First-principles data

orthorhombic MgGa intermetallic [Cmcm, orthorhombic], (010) surface, 9.8 Å film by TM => computed band gap Eg 0.00 eV
ScCuGe [P-62m], (10-10) surface, 5.6 Å film by HSE06 => computed band gap Eg 0.00 eV
monoclinic FePt3Ga intermetallic [C2/c, monoclinic], (010) surface, 7.2 Å film by HSE06 => computed band gap Eg 0.00 eV
Mg2Cd2S3Te [R3m], (11-20) surface, 10.5 Å film by HSE12 => computed band gap Eg 2.66 eV
tetragonal Ti3MoCo2 intermetallic [P4/mmm, tetragonal], (101) surface, 5.7 Å film by HSE06 => computed band gap Eg 0.00 eV
tetragonal Ti2Ni intermetallic [I4/mmm, tetragonal], (110) surface, 12.6 Å film by PBEsol => computed band gap Eg 0.00 eV
cotunnite PbCl2 [Pnma], (001) surface, 10.0 Å film by TASK => computed band gap Eg 4.36 eV [measured: bulk PbCl2 (orthorhombic, Pnma): band gap = 4.86 eV (5 K, from n=1 and n=2 excitons, assumed hydrogenic, exciton series)]
monoclinic hafnium vanadium tin selenide Hf2VSnSe8 [P2/m, monoclinic] by HSE06+D3(BJ) (remark: not the ground state; doubtful: the cells may differ in a second way, such as a distortion that only some of them made, so their differences needn't come from the stated change) => computed band gap Eg 0.36 eV
A15 NiV3 by HSE06 => computed band gap Eg 0.00 eV [measured: band gap = 0 eV (A15, a metal, no gap)]
orthorhombic ZnSiAsP [I2_12_12_1, orthorhombic] by HSE06 => computed band gap Eg 1.87 eV
monoclinic rubidium selenide Rb2Se5 [C2/m, monoclinic] by PBEsol => computed band gap Eg 0.69 eV
monoclinic Bi3Pt4SbSe4 [Cm, monoclinic] by BEEF-vdW => computed band gap Eg 0.00 eV
CaTiIr2Ge [I-4m2], (100) surface, 4.0 Å film by HSE12s => computed band gap Eg 0.00 eV
monoclinic Li4BaBi2 intermetallic [C2/m, monoclinic] by HSE06 => computed band gap Eg 0.84 eV
tetragonal MnSr2O3F (100) surface [P4/nmm, tetragonal], 7.6 Å film by PBEsol+DMFT (remark: not the ground state) => computed band gap Eg 1.35 eV
monoclinic Au3Ag2Zn2 intermetallic [C2/m, monoclinic], (001) surface, 18.9 Å film by HSE06 => computed band gap Eg 0.00 eV
Nb6Mo5Ge [Immm], (001) surface, 6.8 Å film by HSE03 => computed band gap Eg 0.00 eV
V6Mo intermetallic, thin film exposing the (100) face, about 9 Å thick ({332} on the underlying cubic axes), with Ti for the outermost V by HSE06 => computed band gap Eg 0.00 eV
tetragonal Y3Pd2Ga intermetallic [P4/mmm, tetragonal] by optPBE-vdW => computed band gap Eg 0.00 eV
orthorhombic MnSbS2Cl (010) surface [Pnma, orthorhombic], 3.8 Å film by r2SCAN+rVV10 (remark: not the ground state) => computed band gap Eg 2.06 eV
tetragonal V8Co intermetallic [I4/mmm, tetragonal], (110) surface, 12.3 Å film by PBEsol => computed band gap Eg 0.00 eV
hexagonal Mo2Ru3Ni intermetallic [P-6m2, hexagonal], (11-20) surface, 6.8 Å film by HSE06 => computed band gap Eg 0.00 eV
triclinic Al2Ga4Ag6Se9S3 [P1, triclinic] by HSE06 => computed band gap Eg 1.93 eV
TaNbP2 [Pc], (010) surface, 14.1 Å film by PBEsol => computed band gap Eg 0.00 eV